DFT results

a rutile cell of 12 TiO2 formula units with 1 Ti replaced with Pb and 1 O atom removed (lowest arrangement found, stress-free, space group Pm, the ideal rutile cell's axes a ≤ b) was studied in DFT (PBEsol) (remark: not checked against measurements; the rutile cell is partly reconstructed; the rutile cell can't hold a distortion that may lower it; undoped rutile TiO2 comes out much too soft; includes local shifts around the defects), where its mean Ti polar displacement ⟨u_a⟩ equals 0.007 angstrom, its mean polar off-centring of titanium along the b axis equals 0.007 angstrom and its site-averaged Ti polar displacement δ_c equals 0.047 angstrom.
Cp–SiCl3 bond cleavage in adsorbed cyclo[CH(SiCl3)CHCHCHCH] on Si-terminated tetragonal MoSi2(112) (both fragments adsorbed) was studied in optB88-vdW//rev-vdW-DF2 (remark: not checked against measurements; the surface itself rearranges), where its ΔE_rxn (species adsorbed separately) equals -0.11 eV.
One H2O molecule in H12Si108 model of a-Si:H with 10% H (at one cell's lowest site, centred 2.54 Å from the nearest atom of the undisturbed glass, closest contact H to H 1.83 Å, at rest) was studied in r²SCAN+rVV10 (remark: a learned potential made the glass; for the intact gas, which may also react with the glass), where its guest harm. vib. freq. (highest, glass fixed) equals 3560 1/cm, its 2nd highest harmonic frequency from the guest-only partial Hessian equals 3460 1/cm, its harmonic wavenumber ν̃ of the 3rd highest guest mode in a rigid glass matrix equals 1570 1/cm, its 4th highest harmonic normal-mode frequency of the gas species with the glass network fixed equals 670 1/cm, its 5th highest harmonic normal-mode frequency of the gas species with the glass network fixed equals 460 1/cm and its 6th highest harmonic normal-mode frequency of the gas species with the glass network fixed equals 300 1/cm.
Within DFT (r2SCAN), slip by 1/2[1-11] on (110) in RuSi (Pm-3m) is found to have a slip vector magnitude of 2.523 angstrom.
Within transition-state theory on rev-vdW-DF2//r²SCAN+rVV10, the reaction O-H* + HfCl4 → O-HfCl3* + HCl at a full inhibitor layer of butanethiol (bound by BuSH + OH* → C4H9S* + H2O; 5.6 per nm²), less one molecule per cell, on Cu2O(100) with a bridging OH density of 5.6 nm⁻², as a model of the native oxide on Cu (1.43 nm² cell, gas at 10 Pa) (remark: not checked against measurements; with estimated vibrations) is found to have an Arrhenius activation energy of the reaction from the adsorbed state at 250 °C of 1.13 eV, a log10(k/s⁻¹) from the adsorbed state at 250 °C of 1.3, a base-10 logarithm of the reverse rate coefficient in s⁻¹ at 250 °C of 11.3 and a base-10 logarithm of the reactive sticking coefficient, 250 °C of -12.8.
Within transition-state theory on ωB97M-V//r²SCAN+rVV10, the reaction O-H* + Hf(MeCp)2Me2 → O-Hf(MeCp)2Me* + CH4 (Hf(MeCp)2Me2 = dimethylbis(methylcyclopentadienyl)hafnium) at a full inhibitor layer of bis(dimethylamino)dimethylsilane (bound by SiMe2(NMe2)2 + H* → SiC4H12N* + C2H7N; 2.1 per nm²), less one molecule per cell, on non-crystalline SiO2 with 4.1 surface OH groups per square nanometer (1.45 nm² cell, gas at 10 Pa) (remark: not checked against measurements; one patch of a glass that a learned potential made; the reference layer relaxed to a lower form; the slab has a lower form; with estimated vibrations) is found to have a log10 of the net rate per site in s⁻¹ at 150 °C, ignoring competing reactions of -1.8, a log10 of the net rate per site in s⁻¹ at 250 °C, ignoring competing reactions of -2.0 and a log10 of the net rate per site in s⁻¹ at 350 °C, ignoring competing reactions of -2.1.
Ni-doped Rh Σ5 (210)[001] symmetric tilt grain boundary (fcc) (substituting for Rh 1.2 Å from the boundary plane, one solute atom per 0.81 nm²) was studied in DFT (r2SCAN) (remark: this method missed its lab check), where its segregation energy relative to a substitutional site in bulk Rh (negative = favorable segregation) equals -0.18 eV.
An O atom (neighbours In at 2.01 Å (which has 5 O), In at 2.05 Å (5 O), In at 2.25 Å (5 O); 2.59 Å from the defect) at an O vacancy (charge +1; the missing O was bonded to 3 In and 1 Ga; nearest metals Ga at 1.9 Å, In at 2.3 Å, In at 2.6 Å, In at 2.6 Å and Ga at 3.2 Å) in amorphous In-Ga-Zn-O (In:Ga:Zn = 1:4:1) was studied in LAK on r²SCAN geometries (remark: a learned potential made the glass; this form is never the stable one in HSE06), where its s-orbital spin population in the atom's PAW sphere equals 0.005 electrons and its p spin population ρ_p inside the atom's PAW sphere equals 0.060 electrons.